With r2SCAN meta-GGA, we obtain for rhombohedral Sr$_2$LuTaO$_6$ (space group No. 148) a mean atomic volume of 13.9 A^3/atom.